Formula, Space group, System, Method, Remark, Result, expt.
monoclinic ZnTeCl, #11, -, PBE+D3(BJ), doubtful: it relaxed to a cell whose proportions differ from the given one's by over 8%, density of states within about 0.2 eV of the Fermi energy 0.145 states/eV per atom, -
monoclinic CrTi₂VC₄, #12, biaxially strained by -0.8% in the (100) plane, DFT-LDA, -, density of states within about 0.2 eV of the Fermi energy 0.454 states/eV per atom, -
tetragonal Pb₂CoHgO₄, #123, -, GGA-PBEsol, -, density of states within about 0.2 eV of the Fermi energy 0.534 states/eV per atom; spin polarisation of the electronic states near the Fermi level -44.89 %; maximum atom-resolved spin moment 1.215 Bohr magnetons, -
NiAgIn, P3m1, on the lattice of NiCuIn, DFT-LDA, -, density of states within about 0.2 eV of the Fermi energy 0.398 states/eV per atom, -
trigonal InAuSb₂, #156, -, RPBE+D3, -, density of states within about 0.2 eV of the Fermi energy 0.539 states/eV per atom; Fermi-surface average of v_F 6.381 10⁵ m/s, -
cubic BiFeTe₃, #221, -, DFT-LDA, -, density of states within about 0.2 eV of the Fermi energy 1.082 states/eV per atom; spin polarisation of the electronic states near the Fermi level -19.41 %; maximum atom-resolved spin moment 1.598 Bohr magnetons, -
alpha-LiBi, -, uniaxial strain ε = +0.8% along [100], GGA-PBEsol, -, density of states within about 0.2 eV of the Fermi energy 0.319 states/eV per atom; Fermi-surface average of v_F 13.54 10⁵ m/s, -
alpha-MnS, -, -, DFT-LDA, not the ground state, density of states within about 0.2 eV of the Fermi energy 0.845 states/eV per atom; Fermi-surface average of v_F 5.454 10⁵ m/s; spin polarisation of the electronic states near the Fermi level -31.01 %; maximum atom-resolved spin moment 3.173 Bohr magnetons, "ordered moment = 5 μB (α, for Mn, 4.2 K)"
orthorhombic PtSi, #62, uniaxial strain ε = +0.5% along [100], GGA-PBEsol, -, density of states within about 0.2 eV of the Fermi energy 0.234 states/eV per atom; strain energy E_s 0.247 meV atom⁻¹; tension-positive uniaxial stress 1.080 GPa, -
Ag3Cu3Sn2, Amm2, -1.6% biaxial strain in the (001) plane, GGA-PBEsol, -, density of states within about 0.2 eV of the Fermi energy 0.260 states/eV per atom; average in-plane stress (tensile positive) -2.220 GPa, -
rhombohedral FeNiSi₂O₆, #148, biaxially strained by +1% in the (0001) plane, GGA-PBE, -, density of states within about 0.2 eV of the Fermi energy 0.485 states/eV per atom; spin polarisation of the electronic states near the Fermi level -100 %; maximum atom-resolved spin moment 3.718 Bohr magnetons; strain energy E_s 1.696 meV atom⁻¹; average in-plane stress (tensile positive) 2.694 GPa, -
monoclinic ZrTiGe₂Si₂, #5, biaxially strained by +3% in the (001) plane, rSCAN, -, density of states within about 0.2 eV of the Fermi energy 0.330 states/eV per atom, -
hexagonal TaB₂, #191, in the unit cell of VB₂, GGA-PBEsol, -, density of states within about 0.2 eV of the Fermi energy 0.235 states/eV per atom; Fermi-surface average of v_F 11.06 10⁵ m/s, -
hexagonal TaSSe, #187, in the unit cell of MoSSe, PBE+D3(BJ), -, density of states within about 0.2 eV of the Fermi energy 0.910 states/eV per atom, -
cubic Ru, #229, -, DFT-LDA, -, density of states within about 0.2 eV of the Fermi energy 1.881 states/eV per atom; Fermi-surface average of v_F 3.843 10⁵ m/s, -
WMo3, P2/m, "+4.5% uniaxial strain along [100], other dimensions held", GGA-PBE, -, density of states within about 0.2 eV of the Fermi energy 0.596 states/eV per atom; Fermi-surface average of v_F 6.680 10⁵ m/s; strain energy E_s 36.97 meV atom⁻¹; tension-positive uniaxial stress 15.70 GPa, -
cubic Mn, #225, pressure: 2 GPa, DFT-LDA, doubtful, density of states within about 0.2 eV of the Fermi energy 1.513 states/eV per atom; Fermi-surface average of v_F 3.983 10⁵ m/s, -
hexagonal Hg, #191, uniaxial strain ε = -0.8% along [0001], WC, doubtful, density of states within about 0.2 eV of the Fermi energy 0.181 states/eV per atom, -
bcc Pb, -, -, rVV10, -, density of states within about 0.2 eV of the Fermi energy 0.623 states/eV per atom; Fermi-surface average of v_F 12.35 10⁵ m/s, -
monoclinic HfTi₃Si₂Ge₂, #6, "+2% [100] uniaxial strain, lateral dimensions fixed", GGA-PBE, -, density of states within about 0.2 eV of the Fermi energy 0.306 states/eV per atom; strain energy E_s 5.364 meV atom⁻¹; tension-positive uniaxial stress 5.087 GPa, -
hexagonal HfFeGe, #189, -, GGA-PBEsol, -, density of states within about 0.2 eV of the Fermi energy 0.574 states/eV per atom, -
tetragonal Sr₂CuO₂Br₂, #139, uniaxial strain ε = +2.25% along [001], rev-vdW-DF2+U, -, density of states within about 0.2 eV of the Fermi energy 0.117 states/eV per atom, -
rhombohedral GeBiSbSe₄, #160, biaxially strained by -0.75% in the (0001) plane, DFT-LDA, -, density of states within about 0.2 eV of the Fermi energy 0.375 states/eV per atom, -
ZrTi2CrC4, C2/m, -1% biaxial strain in the (001) plane, GGA-PBEsol, -, density of states within about 0.2 eV of the Fermi energy 0.457 states/eV per atom; spin polarisation of the electronic states near the Fermi level 37.77 %; maximum atom-resolved spin moment 1.074 Bohr magnetons; strain energy E_s 3.588 meV atom⁻¹; average in-plane stress (tensile positive) -5.306 GPa, -
bcc Ti, -, -, rSCAN, -, density of states within about 0.2 eV of the Fermi energy 2.204 states/eV per atom; Fermi-surface average of v_F 3.048 10⁵ m/s, -
monoclinic Ti₄AlSiC₂, #6, pressure: 20 GPa, GGA-PBEsol, -, density of states within about 0.2 eV of the Fermi energy 0.389 states/eV per atom, -
cubic Li₂RhIn, #216, in the unit cell of Li₂AgIn, GGA-PBE, -, density of states within about 0.2 eV of the Fermi energy 0.421 states/eV per atom; Fermi-surface average of v_F 6.578 10⁵ m/s, -
cubic Bi, #225, -, LAK, -, density of states within about 0.2 eV of the Fermi energy 0.695 states/eV per atom; Fermi-surface average of v_F 13.01 10⁵ m/s, -
rhombohedral Mn₃CoGe₄, #146, pressure: 4 GPa, GGA-PBE, -, density of states within about 0.2 eV of the Fermi energy 0.598 states/eV per atom; spin polarisation of the electronic states near the Fermi level -53.55 %; maximum atom-resolved spin moment 2.064 Bohr magnetons, -
AgAl, Pmmn, -, GGA-PBE, -, density of states within about 0.2 eV of the Fermi energy 0.240 states/eV per atom; Fermi-surface average of v_F 9.319 10⁵ m/s, -
rhombohedral Li₂NbOsSe₆, #146, -, GGA-PBE, -, density of states within about 0.2 eV of the Fermi energy 0.678 states/eV per atom, -
CuPt-ordered In₂SbAs, -, biaxially strained by -1.2% in the (0001) plane, GGA-PBEsol, doubtful, density of states within about 0.2 eV of the Fermi energy 0.034 states/eV per atom, -